rock-salt ZrN (space group Fm-3m), +0.75% biaxial strain in the (001) plane
functional: PET-MAD-S 1.6 (machine-learned potential)
energy relative to the unstrained cell: 2.237 meV/atom
mean in-plane stress, positive in tension: 3.808 GPa

calcite-type magnesium carbonate
functional: r2SCAN+rVV10
hole mass (harmonic mean over directions): 3.228 m_e

ordered Cd0.25Zn0.75O (space group Pm, #6), ε_[010] = +2%, uniaxial
functional: DFT (PBEsol)
lattice constant a: 5.338 Å
lattice constant b: 3.366 Å
lattice constant c: 5.751 Å
density: 5.987 g/cm³
mean distance to the nearest neighbour: 1.994 Å
shortest distance from Cd to its first shell of neighbours: 2.153 Å

MoReO6 (space group P4/nmm, #129), (001) plane strained biaxially by -3%
functional: r2SCAN meta-GGA
computed band gap: 0.0 eV

lithium metatantalate (space group Cmcm, #63)
functional: DFT (PBE)
formation energy: -2.6 eV per atom
experiment: LiTaO3 (hexagonal, R3c): formation enthalpy = -1419.2 kJ/mol (298 K)

Ga2In4Se5S, freestanding sheet, +1.5% in-plane biaxial strain
functional: DFT (PBEsol)
remark: doubtful
ionization potential: 5.9 eV

AlInYN3 (space group Imm2, #44)
functional: rSCAN
computed band gap: 1.8 eV

Al3BiO6 (space group Cm, #8)
functional: DFT (PBE)
computed band gap: 0.4 eV